Simulation summary

crystal	symmetry	system	method	remark	result
GaIn3Fe3MnO12	C2/c	-	r2SCAN+U	-	bulk modulus 184 GPa
Ir2TiO6	Pnnm	-	r2SCAN meta-GGA	the magnetic order is undecided	net magnetic moment 0.00 μB/atom
Ga8Ni3Co4Li3	Cmmm	-	r2SCAN meta-GGA	-	density 7.48 g/cm³; energy above competing phases 47 meV/atom; cohesive energy 3.62 eV/atom; states at Fermi level 0.48 per eV per atom
(331)-oriented C15 Ni2Zr surface	-	without spin polarization	r2SCAN meta-GGA	-	surface energy 2.13 J/m2
TiGa2O4	P2/m	-	r2SCAN meta-GGA	-	density 4.62 g/cm³; cohesive energy 5.52 eV/atom
AlMgCuTe3	P222	-	r2SCAN+rVV10	-	formation energy -0.58 eV/atom
Li2BaFeAlAs2P	Pmmn	-	r2SCAN meta-GGA	-	volume 19.8 Å³/atom
MoGa2BaS6	P1	-	r2SCAN meta-GGA	-	volume 24.6 Å³/atom
BaYCuO3	C2/m	-	r2SCAN meta-GGA	-	net magnetic moment 0.00 μB/atom
V3AlLi2S8	C2/m	-	r2SCAN meta-GGA	-	volume 17.5 Å³/atom
Sn2Y2Te	Amm2	-	r2SCAN meta-GGA	-	volume 29.9 Å³/atom
W2Y2O7	C2	-	r2SCAN+U	the magnetic order is undecided	largest atomic moment 1.19 μB; magnetisation 0.00 T
BaTm2O4	Pnma	-	r2SCAN meta-GGA	-	formation energy -3.67 eV/atom
yttrium monocarbide	Pnma	-	r2SCAN+rVV10	-	net magnetic moment 0.00 μB/atom
GaZrSi2	Cmcm	-	r2SCAN meta-GGA	-	formation energy -0.42 eV/atom
Al5B3	P21/m	without spin polarization	r2SCAN meta-GGA	-	density 2.67 g/cm³; cohesive energy 4.59 eV/atom; states at Fermi level 0.014 per eV per atom
Pd3Ca5Te2	Cmcm	-	r2SCAN meta-GGA	-	formation energy -1.11 eV/atom
CoFeLu2C2	P-4m2	j: 0.6, double counting: fixed, bands: r2scan, kelvin: 600	r2SCAN+DMFT at 600 K with J = 0.6 eV and a fixed double counting, paramagnetic	-	paramagnet's gap by DMFT 0.0 eV; paramagnet's largest lasting local moment along one axis by DMFT 0.70 μB; largest instantaneous local moment along one axis by DMFT 1.76 μB
Fe5Y2Li3Te10	C2/m	-	r2SCAN meta-GGA	-	volume 25.0 Å³/atom
CrScAu2S4	C2/c	-	r2SCAN meta-GGA	-	density 6.14 g/cm³; energy above competing phases 35 meV/atom; cohesive energy 4.32 eV/atom
Na8GeO3N2	P1	-	HSE06 hybrid DFT	-	calculated least direct gap 1.75 eV
SnInNaO4	Pnma	-	HSE06 hybrid DFT	-	calculated band gap 2.83 eV
Bi4Al3Ta3	P6/mmm	-	r2SCAN+rVV10	-	volume 25.3 Å³/atom
(102)-oriented Ni3CaBaGe2 surface	Pmma	without spin polarization	r2SCAN meta-GGA	-	surface energy 0.98 J/m2